DFT results

ωB97M(2)//PBE0-D3(BJ) gives the gas-phase reaction Sn(OiPr)4 + H2S → Sn(OiPr)3(SH) + iPrOH (remark: not checked against measurements) a ΔH_298K for the reaction of -27.6 kJ/mol.
optB88-vdW//rev-vdW-DF2 predicts that the reaction CH* → C* + H* on Al-terminated θ-CuAl2(001) (remark: the same calculation in rev-vdW-DF2 missed its lab check) has an activation energy from the adsorbed reactant of 2.19 eV.